Computed values

[HSE06+D3] monoclinic C28H32HgO9 (No. 5): mean distance between the mercury site and the 12 closest atoms = 2.631 angstrom
[PET-OMat-S (machine-learned potential)] orthorhombic IrOs5 (No. 38): frequency of the lowest Γ-point optical mode (negative values denote imaginary frequencies) = 95.42 cm-1